When RhCoAl2 (space group #225) is calculated with r2SCAN, the incompressibility is 205 GPa. When Sc2CuGa3 (space group #156) is calculated with r²SCAN+D3(BJ)-ATM, the atomic volume is 17.0 Å^3/atom.